First-principles data

Calculations on a Pd substitutional on Si in beta-Si$_3$N$_4$ (-3 charge state, S = 1/2, symmetry close to C1) with HSE06 yield a net spin on all the N atoms of 0.29 electrons, a net spin on all the Pd atoms of 0.66 electrons and a net spin on all the Si atoms of 0.05 electrons.